DFT results

rhombohedral Ca4Sn3GeN8 in R-3m, no. 166 by r²SCAN shifted to the HSE06 gap → long-wavelength refractive index 2.50, electronic contribution to the dielectric constant 6.26, real refractive index (589 nm) 2.62, long-wavelength birefringence 0.109, optical anisotropy Δn (589 nm) 0.107, threshold energy for direct absorption of 1 per micrometer 2.70 eV
SrCrO4 in P21/c by r²SCAN shifted to the HSE06 gap → long-wavelength refractive index 2.03, electronic contribution to the dielectric constant 4.10, real refractive index (589 nm) 2.10, long-wavelength birefringence 0.082, optical anisotropy Δn (589 nm) 0.091, Abbe number 19; vs measured: refractive index = 2.01